First-principles data

Compound & Symmetry & Theory & Long-wavelength refractive index & High-frequency relative permittivity & Refractive index at 589 nm & Optical birefringence (λ → ∞) & Optical anisotropy Δn (589 nm) & Optical absorption edge at 1 μm⁻¹ (direct transitions only) [eV] \\
\hline
tetragonal Rb2VCl5F & #107 & r2SCAN+U+rVV10 shifted to the HSE06 gap & 1.81 & 3.27 & 1.88 & 0.018 & 0.043 & 2.99 \\
monoclinic C16H10AuN6NaS6 & #14 & r2SCAN+rVV10 shifted to the HSE06 gap & 2.13 & 4.55 & 2.70 & 0.946 & 1.991 & 2.21 \\